| formula | case | method | remark | Gibbs energy of the eighth intermediate relative to the separated reactants (adduct, 25 °C) [kJ/mol] | free energy of the product complex with respect to the isolated reactants at 25 °C [kJ mol⁻¹] |
|---|---|---|---|---|---|
| H3PO4-facilitated water attack on cluster-modeled SiCN (Si(NH2)3-N(CH3)SiH3) with Si-N bond rupture in an aqueous medium | extra explicit waters: 3, etchant: 1 M, mechanism: associative | LC-ωPBE-D3(BJ)/SMD//B3LYP-D4 | this method missed its lab check | -50.4 | -101.6 |